Simulation summary

When a (0001) film of Ti3Mo2 (about 9 Å thick ({111} on the underlying cubic axes), with Nb for the outermost Ti) is calculated with PBEsol, the average nearest-neighbour interatomic distance is 2.609 angstrom, the thickness t measured between outermost atomic centres is 7.710 angstrom and the distance from a substituent to the closest unsubstituted atom of the slab is 2.563 angstrom.

When the neptunium diarsenide (100) surface [P4/nmm] (9.8 Å film) is calculated with PBEsol, the average nearest-neighbour interatomic distance is 2.741 angstrom, the geometric slab thickness excluding atomic radii is 7.788 angstrom and the minimum distance between any two atoms is 2.683 angstrom.

When the WV2O6 (001) surface [P42/mnm] (17.2 Å film) is calculated with PBEsol, the average nearest-neighbour interatomic distance is 1.899 angstrom, the geometric slab thickness excluding atomic radii is 15.64 angstrom and the minimum distance between any two atoms is 1.810 angstrom.

When a (100)-oriented slab of TiTaSi (about 11 Å thick (on the ordered crystal's own axes), with Nb for the outermost Ti) is calculated with PBEsol, the average nearest-neighbour interatomic distance is 2.584 angstrom, the thickness t measured between outermost atomic centres is 9.351 angstrom and the distance from a substituent to the closest unsubstituted atom of the slab is 2.618 angstrom.

When a two-dimensional crystal of In3GaSe3S [Pm] (1 layer) is calculated with r2SCAN+D3(BJ), the average nearest-neighbour interatomic distance is 2.535 angstrom, the thickness t measured between outermost atomic centres is 5.457 angstrom, the length of lattice vector a is 3.911 angstrom and the lattice parameter b is 13.53 angstrom.

When the Pd3Ni (0001) surface [P63/mmc] (4.4 Å film) is calculated with r2SCAN, the average nearest-neighbour interatomic distance is 2.554 angstrom, the geometric slab thickness excluding atomic radii is 2.232 angstrom and the minimum distance between any two atoms is 2.554 angstrom.

We ran r2SCAN on the Pd3Te2 (010) surface [Ibam] (5.5 Å film) and found that its average nearest-neighbour interatomic distance is 2.655 angstrom, its geometric slab thickness excluding atomic radii is 3.315 angstrom and its minimum distance between any two atoms is 2.639 angstrom.

When the BaTaRhO6 (11-20) surface [P312] (7.9 Å film) is calculated with r2SCAN, the average nearest-neighbour interatomic distance is 1.935 angstrom, the geometric slab thickness excluding atomic radii is 7.782 angstrom and the minimum distance between any two atoms is 1.705 angstrom.

We ran PBEsol on the Sr2Ag (010) surface [C2/m] (8.6 Å film) and found that its average nearest-neighbour interatomic distance is 3.077 angstrom, its geometric slab thickness excluding atomic radii is 6.607 angstrom and its minimum distance between any two atoms is 2.852 angstrom.

When the (110) surface of BaPo [Fm-3m] (10.0 Å film) is calculated with HSE06, the average nearest-neighbour interatomic distance is 3.465 angstrom, the geometric slab thickness excluding atomic radii is 7.676 angstrom and the minimum distance between any two atoms is 3.437 angstrom.

We ran r2SCAN on the Sr2Mg6Zn3 (10-10) surface [P-62m] (7.4 Å film) and found that its average nearest-neighbour interatomic distance is 2.858 angstrom, its geometric slab thickness excluding atomic radii is 5.368 angstrom and its minimum distance between any two atoms is 2.679 angstrom.

When the Nb2NiGe2 (100) surface [C2/m] (17.1 Å film) is calculated with r2SCAN, the average nearest-neighbour interatomic distance is 2.454 angstrom, the geometric slab thickness excluding atomic radii is 16.54 angstrom and the minimum distance between any two atoms is 2.258 angstrom.